DFT results

We ran r2SCAN on r2SCAN+rVV10 geometries on a slab model of the orthorhombic Pca21 HfO₂ (101) surface (free-standing, 8 cation layers) (polar axis c, with 3 × (O replaced by 2 F) on each face per 36 Å² cell) (remark: not checked against measurements) and found that its parent bulk phase energy with the monoclinic (P21/c) bulk set to zero is 61.7 meV per cation.
When a slab model of the orthorhombic Pca21 ZrO₂ (111) surface (free-standing, 3 cation layers) (polar axis c, with 4 H2O taken up on each face per 46 Å² cell) is calculated with one-shot HSE06 on r2SCAN+rVV10 orbitals and geometries (remark: not checked against measurements), the parent bulk phase energy with the monoclinic (P21/c) bulk set to zero is 62.4 meV per cation.
When an unsupported (001) nanosheet comprising 6 cationic layers of t-Hf₀.₅Zr₀.₅O₂ (P42/nmc) (indexed on a 3.6 × 3.6 × 5.2 Å cell, Hf and Zr in alternate planes, with 2 NH3 taken up on each face per 26 Å² cell) is calculated with HSE06 on r2SCAN+rVV10 geometries (remark: not checked against measurements), the parent bulk phase energy with the monoclinic (P21/c) bulk set to zero is 124.3 meV per cation.